DFT results

We ran r2SCAN-D4//ωB97X-D3(BJ) on gaseous Al(NMe2)3 (name: tris(dimethylamido)aluminium) (remark: this method's mean absolute error is over its lab check's limit) and found that its vertical ionization energy is 7.12 eV.